DFT results

gas-phase dissociative ionization e⁻ + AlH2(vinyl) → AlH2⁺ + C2H3 + 2 e⁻ by PBE0-D3(BJ)//ωB97X-D3(BJ) (remark: not checked against measurements) -> thermodynamic threshold (T = 0 K) 10.93 eV
surface step MoO2Cl2* + SiI3* → MoO2Cl* + SiClI3* on the silicon-terminated (112) face of tetragonal MoSi2 by harmonic transition-state theory on rev-vdW-DF2 (remark: this method missed its lab check on barriers; the surface itself rearranges; an adsorbate has partly split; close to its periodic image, so may depend on the cell's size; only an estimate, as no saddle converged) -> log10 k_b (s⁻¹ per site, unit coverages) at 300 °C -4.2
amorphous mixed oxide of indium, gallium and zinc in the atomic proportions 1:1:4, Zn atom (bonded to 4 O; 2.64 Å from the defect) at interstitial H (charge -1; as a hydroxyl; nearest metals Ga at 2.5 Å, Zn at 2.6 Å, Zn at 2.6 Å, In at 2.6 Å and Zn at 2.7 Å) by HSE06 on r2SCAN geometries (remark: such values missed their lab check; a learned potential made the glass; it may ionize in a larger cell; metals trap two of the electrons, and in HSE06 such forms are almost never as stable as charge +1; the sign means little, as η is near 1) -> ⁶⁷Zn quadrupolar coupling constant C_Q 24.2 MHz
amorphous Ga-Zn-O with Ga:Zn = 1:5, Ga atom (neighbours O at 1.86, 1.86 and 1.87 Å; nearest metal Zn at 2.96 Å; 1.63 Å from the defect) with the most spin in its sphere at an O vacancy (charge +1; the missing O was bonded to 2 Ga and 1 Zn; nearest metals Ga at 1.6 Å, Zn at 2.0 Å, Ga at 2.9 Å, Zn at 3.0 Å and Ga at 3.4 Å) by HSE06 on r2SCAN geometries (remark: a learned potential made the glass; this form is never the stable one in HSE06) -> s-orbital spin population in the atom's PAW sphere 0.105 electrons, n_p↑ − n_p↓ within the atomic PAW sphere 0.109 electrons, d-orbital spin population in the atom's PAW sphere 0.010 electrons